Computed values

| compound | symmetry | case | functional | remark | result |
|---|---|---|---|---|---|
| dissociation of adsorbed CH2CC into adsorbed CHCC and H on Ru(0001) | - | - | harmonic transition-state theory on rev-vdW-DF2 | this method missed its lab check on barriers | lg(k_fwd/s⁻¹) at 200 °C 6.7; lg(k_fwd/s⁻¹) at 300 °C 7.8; lg(k_fwd/s⁻¹) at 400 °C 8.6; log10 of the reverse rate constant in s⁻¹ at 300 °C, per site at unit coverages 6.8 |
| a-Si3N4 with 4.3 NH2/nm² and 4.3 NH/nm² | - | (cyclopentadienyl)tris(dimethylamido)zirconium adsorbed, 1.16 nm² surface unit cell, gas-phase pressure of 10 Pa | transition-state theory on rev-vdW-DF2//r2SCAN+rVV10 | not checked against measurements; one patch of a glass that a learned potential made; the slab has a lower form | log10 θeq of the intact molecule at 250 °C, neglecting reactions -6.7 |
| amorphous-phase InGaZnO4 | - | O atom (bonded to 3 Ga; 2.80 Å from the defect) at an O vacancy (charge 0; the missing O was bonded to 2 In, 1 Ga and 1 Zn; nearest metals Ga at 1.4 Å, In at 2.0 Å, Zn at 2.5 Å, In at 2.7 Å and Zn at 3.2 Å) | LAK on r2SCAN geometries | such values missed their lab check; a learned potential made the glass | ¹⁷O NMR quadrupolar coupling parameter C_Q 4.69 MHz |
| amorphous SiO2 with 4.1 Si-CH3 per nm² | - | recoil ejection of CH3 from the surface, whole CH3 group kicked along the outward surface normal, 1 C–Si bond to the surface, group's C atom 0.82 Å below the topmost atom, 1.45 nm² cell, 0 K | RPBE on r2SCAN geometries | not checked against measurements; a learned potential made the glass | energy to remove a neutral CH3 fragment to infinity without any relaxation 4.11 eV |
| unpassivated silicon (100) in the p(2×2) tilted-dimer structure | - | C atom (in CH3AlCl; bonded to 3 H and Al) of reacted AlMe2Cl (split into CH3AlCl (on Si) and CH3 (on Si)), coverage 0.85 × 10¹⁴ cm⁻² | HSE06 ΔSCF on r2SCAN+rVV10 geometries | not checked against measurements; other products may be lower | shift in C 1s binding energy from that of C bonded to 3 H and Al in gas-phase dimethylaluminum chloride (DMAC) -2.09 eV |
| FeSi-type RuSi | P2_13, cubic | Sb_Si | HSE06 hybrid DFT | this charge state isn't settled | dNN(Sb–Ru) at q = -1 2.50 Å; off-center displacement of Sb (charge state -1) 0.03 Å |
| clean TiN(100) surface | - | ordered monolayer of the phosphonic acid C4H11O3P (R-PO(OH)2 → RPO3H* + ½ H2, R = butyl) | r2SCAN+rVV10 on rev-vdW-DF2 geometries | not checked against measurements; a small difference, which magnifies errors | reaction energy ΔEr per molecule inserted into the monolayer (from 3.20 to 3.74 molecules/nm², negative if downhill) -3.6 eV; reaction energy ΔEr per molecule inserted into the monolayer (from 3.74 to 4.48 molecules/nm², negative if downhill) -3.7 eV |
| MoBr4/CH3CH2OH process for Mo, MoBr4(g) + 2 CH3CH2OH(g) → Mo(s) + 2 CH3CHO(g) + 4 HBr(g) | - | - | ωB97M(2) with measured sublimation enthalpies | the same calculation in ωB97M-V missed its lab check | ΔH_rxn(298 K) 1.63 eV |